formula	space group	system	method	result
BiPdSe	No. 198	(001) surface, 6.4 Å slab	r2SCAN	conduction band minimum below the vacuum level 4.32 eV
Ti4SnPN2	P-6m2	(11-20) surface, 7.8 Å film	PBEsol	E_vac − E_F 3.70 eV
SrInSn4	Immm	(010) surface, 14.0 Å film	HSE06	D(E) averaged from about 0.2 eV below to about 0.2 eV above E_F 0.362 states/eV per atom
PtPd8	I4/mmm	(001) surface, 7.8 Å film	PBEsol	D(E) averaged from about 0.2 eV below to about 0.2 eV above E_F 2.022 states/eV per atom
SnZn2Cu4GeSe8	No. 38	-	r2SCAN	mean Ge–neighbor distance (4 nearest neighbors) 2.434 Å
RhAuO2	No. 194	-	PBEsol	electron effective mass 0.54 m0
CaTe3O8	No. 15	phosphorus substituting for oxygen (P_O) (site 2 of 4), 1 in every 16 substituted	r2SCAN+D3(BJ)-ATM	net spin magnetisation per cell 1 μ_B; maximum site-projected spin moment 0.172 μ_B
Al3Cu4	No. 146	-	HSE06	D(E) averaged from about 0.4 eV below to about 0.4 eV above E_F 0.229 states/eV per atom; Voigt–Reuss–Hill shear modulus 52.73 GPa; VRH-averaged elastic modulus E 137.3 GPa; elastic stiffness coefficient c11 188.3 GPa; elastic stiffness coefficient c12 82.16 GPa; elastic stiffness coefficient c13 66.71 GPa
Rb2CaZn2S4	C2/m	-	HSE06	formation energy from the elements -1.39 eV atom⁻¹
Sc3Ca2Se6	No. 12	-	SG4	atomic volume 23.5 Å³/atom
GaF3	-	film, in (10-10) orientation,, approximately 7 Å thick, with Br on the outermost F sites	HSE06	calculated band gap 5.14 eV
NaBTiO4	No. 82	strontium substituting for sodium (Sr_Na), 1 in every 5 substituted	r2SCAN	calculated largest E_g near the Fermi energy 4.202 eV; calculated E_LUMO − E_HOMO 0.313 eV
Pt2RhTa3	No. 123	-	PET-MAD-S 1.6 (machine-learned potential)	Voigt–Reuss–Hill shear modulus 93.02 GPa; VRH-averaged elastic modulus E 246.0 GPa; elastic stiffness coefficient c11 407.0 GPa; elastic stiffness coefficient c12 108.6 GPa; elastic stiffness coefficient c13 163.1 GPa; elastic stiffness coefficient c33 395.2 GPa
Fe3Sn	Pm-3m	(111) surface, 8.6 Å film	r2SCAN	calculated band gap 0.00 eV
ZnCo4Sc	No. 216	magnesium substituting for zinc (Mg_Zn), 1 in every 4 substituted	PBEsol	D(E) averaged from about 0.4 eV below to about 0.4 eV above E_F 1.156 states/eV per atom; spin polarisation in the vicinity of the Fermi level -53.07 %; net spin magnetisation per cell 17.18 μ_B; maximum site-projected spin moment 1.225 μ_B
Ba2TbNbO6	I4/m	(100) surface, 11.9 Å film	HSE06	ionization potential (IP) 5.87 eV
La5As4Bi	No. 166	-	PET-OMat-S (machine-learned potential)	lowest optical phonon frequency at Γ (imaginary shown as negative) 44.57 1/cm
AlIn2P2As	No. 8	neutral aluminum vacancy (V_Al) (next to 1 As and 3 P), supercell of 36 atoms	TASK	calculated largest E_g near the Fermi energy 0.427 eV; calculated E_LUMO − E_HOMO 0.374 eV
SnPtTa6	No. 200	neutral antisite tin on the platinum sublattice (Sn_Pt), supercell of 32 atoms	r2SCAN	D(E) averaged from about 0.4 eV below to about 0.4 eV above E_F 0.957 states/eV per atom
IrRu5Nb4	No. 2	-	PET-OMAD-S (machine-learned potential)	lowest optical phonon frequency at Γ (imaginary shown as negative) 90.98 1/cm
SnSc2Mg	No. 123	neutral interstitial boron atom (B_i), supercell of 32 atoms	MS-B86bl	D(E) averaged from about 0.4 eV below to about 0.4 eV above E_F 0.834 states/eV per atom
Pt2Te	No. 194	phosphorus substituting for tellurium (P_Te), 1 in every 8 substituted	PBEsol	D(E) averaged from about 0.4 eV below to about 0.4 eV above E_F 0.434 states/eV per atom
SnSr2Sb2	No. 127	(100) surface, 4.1 Å slab	MS-B86bl	D(E) averaged from about 0.2 eV below to about 0.2 eV above E_F 1.281 states/eV per atom
Au2Ba8P	No. 12	(001) surface, 14.8 Å slab	r2SCAN	E_vac − E_F 2.48 eV